DFT results

| Compound | Symmetry | System | Functional | Remark | Result |
|---|---|---|---|---|---|
| In2Sc5N7 | C2/m | - | PBEsol | - | me* 0.38 m_0 |
| cubic perovskite RbPbCl3 | Pm-3m | at 2 GPa | vdW-DF2 | - | me* 0.25 m_0 |
| SnBaN2C2S2Cl2 | Pm | - | PBE | doubtful | hole eff. mass (directional harmonic avg.) 0.961 m_0 |
| Ni4Pd2PtCo | P4mm | - | PET-OMat-S (machine-learned potential) | - | frequency of the lowest Γ-point optical mode (negative values denote imaginary frequencies) 104.7 1/cm |
| V2ZrMoSi4 | Pmm2 | - | PBE | - | density of states within about 0.2 eV of the Fermi energy 0.645 states/eV per atom |
| SnSTe | - | 2D sheet | PBE | - | ⟨dNN⟩ 2.829 Å; z_max − z_min of the atomic positions 4.060 Å; cell parameter a 3.637 Å; avg. NN distance at the Sn site (6 neighbors) 2.942 Å |
| PbSn2SiO8 | P2 | - | r2SCAN+rVV10 | - | formation energy per atom -1.86 eV/atom |
| Ti7SiC8 | P3m1 | - | rev-vdW-DF2 | - | density of states within about 0.4 eV of the Fermi energy 0.497 states/eV per atom |
| Cs2ZnS2 | Ibam | +4.5% biaxial strain in the (001) plane, other dimensions held | PBE | - | total energy per atom referenced to zero strain 14.33 meV per atom; average in-plane normal stress (+ tensile, − compressive) 1.252 GPa |
| Cs2KInI6 | Fm-3m | - | PBE | - | me* 0.34 m_0 |
| ordered In0.25Al0.75P | P3m1 | +1% (11-20) biaxial strain | PBEsol0 | - | calculated minimum direct band gap 3.014 eV |
| SnSi5Ge6 | P3m1 | +3% (0001) biaxial strain | PET-OMat-S (machine-learned potential) | - | total energy per atom referenced to zero strain 18.85 meV per atom; average in-plane normal stress (+ tensile, − compressive) 4.109 GPa |
| ordered MnZr0.5Ti0.5O3 | R3 | +1.5% biaxial (0001) strain at constant perpendicular cell length | LAK | doubtful: it includes the strain energy of another functional's geometry | total energy per atom referenced to zero strain -29.39 meV per atom |
| Mn3CdTe4 | P-3m1 | - | SevenNet-0 (machine-learned potential) | not the ground state | Voigt–Reuss–Hill shear modulus 7.78 GPa; Hill Young's modulus EH 21.73 GPa; elastic stiffness constant C11 62.74 GPa; elastic stiffness constant C12 26.83 GPa; elastic stiffness constant C13 24.72 GPa; elastic stiffness constant C33 41.98 GPa |
| TlCsBrF2 | Imm2 | [001] axis strained uniaxially by +2% | PBE | - | longest F bond length in the first coordination shell 2.254 Å; ⟨ε⊥⟩ -0.579 % |
| Sn2AgAs2 | R-3m | - | PBEsol | - | frequency of the lowest Γ-point optical mode (negative values denote imaginary frequencies) 60.23 1/cm |